Computed values

Task: estimate the r2SCAN result for the (212) surface of TiOsIr2 in P4/mmm.
Answer: electron work function 4.68 eV

Task: estimate the r2SCAN+rVV10 result for the Hg4Nb3O10Sr2(010) surface in Cmmm.
Answer: electron work function 4.03 eV

Q: What does LDA give for a (110) slab of iron diselenide (FeSe2) in Pa-3 (NM calculation)?
A: The electron work function is 5.06 eV.

Q: What does r2SCAN+rVV10 give for the GaPt3Zn2(103) surface in P4/mmm?
A: The electron work function is 5.02 eV.